GeAs (P-6m2) | vdW-DF-cx | density: 5.20 g/cm^3 | energy above the lowest-energy combination of other phases: 31 meV atom⁻¹ | DOS(EF): 0.09 per eV per atom [experiment: GeAs (tetragonal high-pressure phase (distorted NaCl), quenched, I4mm): density = 6.1 g/cm³ (X-ray density)]
Mg₂SnP₂Te (I-4m2) | r²SCAN+rVV10 | net magnetization: 0.0 Bohr magnetons per atom
(121)-oriented SrCaAlTaO₆ surface (I-4) | DFT (r2SCAN) | surface energy γ: 1.5 J m-2
KLaCu₂Sb₂S₆ (Pmn2₁) | an optimally tuned hybrid (PBE-based, with a spin-orbit correction) | theoretical direct–fundamental bandgap difference (optimally tuned hybrid functional): 0.11 eV